Simulation summary

EAM (force field) run on NiCoFe₂ [P4/mmm, No. 123], +1% uniaxial strain along [001] (remark: doubtful: it relaxed to a cell whose proportions differ from the given one's by over 8%) finished: strain-induced change in total energy = 0.169 meV per atom, uniaxial tensile stress (negative in compression) = 0.502 GPa
PET-OMat-S (machine-learned potential) run on Si₂As₂O [Cmc2₁, No. 36], -2.25% biaxial strain in the (100) plane finished: strain-induced change in total energy = 3.124 meV per atom, mean in-plane normal stress in the tension-positive convention = -1.214 GPa
SevenNet-l3i5+D3(BJ) (machine-learned potential) run on trigonal tellurium, -0.75% biaxial strain in the (0001) plane finished: strain-induced change in total energy = 0.225 meV per atom, mean in-plane normal stress in the tension-positive convention = -0.139 GPa
MACE-MPA-0 (machine-learned potential) run on lanthanum yttriate [P3̄m1, No. 164], +1% biaxial strain in the (10-10) plane finished: strain-induced change in total energy = 0.603 meV per atom, mean in-plane normal stress in the tension-positive convention = 0.686 GPa
PBEsol run on Si₅GeSb₈ [Pm, No. 6], +3% uniaxial strain along [100], other dimensions held finished: strain-induced change in total energy = 4.196 meV per atom, uniaxial tensile stress (negative in compression) = 1.397 GPa
r2SCAN+D3(BJ) run on sodium bismuth disulfide [R3̄m, No. 166], -0.8% biaxial strain in the (0001) plane finished: strain-induced change in total energy = 1.088 meV per atom, mean in-plane normal stress in the tension-positive convention = -0.849 GPa
PBEsol+D3(BJ) run on hexagonal zinc monosulfide, -0.5% biaxial strain in the (0001) plane finished: strain-induced change in total energy = 0.646 meV per atom, mean in-plane normal stress in the tension-positive convention = -0.830 GPa
PBE run on rock-salt AgCl [Fm-3m], +3% shear strain between [001] and [110] finished: strain-induced change in total energy = 0.426 meV per atom, shearing stress (τ) = 0.183 GPa
PET-OMat-S+D3(BJ) (machine-learned potential) run on Sn₃HfS₈ [R3̄m, No. 166], -0.5% uniaxial strain along [1-100] finished: strain-induced change in total energy = 0.105 meV per atom, uniaxial tensile stress (negative in compression) = -0.322 GPa
GFN1-xTB (tight binding) run on AlIn₅P₅As [P3m1, No. 156], +0.8% uniaxial strain along [1-100] finished: strain-induced change in total energy = 0.334 meV per atom, uniaxial tensile stress (negative in compression) = 0.530 GPa
PET-OMAD-S (machine-learned potential) run on Cd3Zn3STe5 [Cm], -1.5% biaxial strain in the (001) plane, other dimensions held finished: strain-induced change in total energy = 4.598 meV per atom, mean in-plane normal stress in the tension-positive convention = -1.729 GPa
r2SCAN run on wurtzite aluminium antimonide [P6₃mc, No. 186], +2.4% biaxial strain in the (0001) plane, other dimensions held finished: strain-induced change in total energy = 14.02 meV per atom, mean in-plane normal stress in the tension-positive convention = 3.012 GPa
rigid-ion Morse (force field) run on TiMg₂GeO₆ [R3, No. 146], +0.8% uniaxial strain along [0001] finished: strain-induced change in total energy = 0.510 meV per atom, uniaxial tensile stress (negative in compression) = 2.001 GPa
PET-OMat-S (machine-learned potential) run on Si2CGe [P3m1], -1.2% uniaxial strain along [0001] finished: strain-induced change in total energy = 1.476 meV per atom, uniaxial tensile stress (negative in compression) = -2.505 GPa
PBE run on hexagonal gallium mononitride, -1.2% biaxial strain in the (11-20) plane finished: strain-induced change in total energy = 3.958 meV per atom, mean in-plane normal stress in the tension-positive convention = -4.401 GPa
PBEsol run on B₈N₇P [Pm, No. 6], +1.6% uniaxial strain along [010] finished: strain-induced change in total energy = 3.567 meV per atom, uniaxial tensile stress (negative in compression) = 11.14 GPa
MACE-MPA-0+D3(BJ) (machine-learned potential) run on cubic strontium dichloride, +1.5% shear strain between [110] and [001] finished: strain-induced change in total energy = 0.198 meV per atom, shearing stress (τ) = 0.151 GPa
revPBE run on AlGa₂N₃ [P3m1, No. 156], +0.8% uniaxial strain along [0001] finished: strain-induced change in total energy = 0.793 meV per atom, uniaxial tensile stress (negative in compression) = 2.754 GPa
PET-MAD-S 1.6+D3(BJ) (machine-learned potential) run on BeBr2 [Ibam], +3% uniaxial strain along [001] finished: strain-induced change in total energy = 3.701 meV per atom, uniaxial tensile stress (negative in compression) = 1.541 GPa
PBE+D3(BJ) run on ScB₇N₈ [Cm, No. 8], +1% uniaxial strain along [010] finished: strain-induced change in total energy = 1.955 meV per atom, uniaxial tensile stress (negative in compression) = 6.826 GPa
PET-MAD-S 1.6 (machine-learned potential) run on β-tridymite silicon(IV) oxide [P6₃/mmc, No. 194], -1.6% biaxial strain in the (10-10) plane finished: strain-induced change in total energy = 6.156 meV per atom, mean in-plane normal stress in the tension-positive convention = -3.663 GPa
PET-OMAD-S (machine-learned potential) run on Sn₂GeSi [P4̄m2, No. 115], -0.5% uniaxial strain along [110] finished: strain-induced change in total energy = 0.109 meV per atom, uniaxial tensile stress (negative in compression) = -0.252 GPa
r2SCAN+rVV10 run on Ga₃N₂Sb [P3m1, No. 156], +0.75% biaxial strain in the (0001) plane finished: strain-induced change in total energy = 1.438 meV per atom, mean in-plane normal stress in the tension-positive convention = 2.002 GPa
PBE run on ZnCdCa [Ima2, No. 46], +3% biaxial strain in the (001) plane, other dimensions held (remark: doubtful) finished: strain-induced change in total energy = 11.51 meV per atom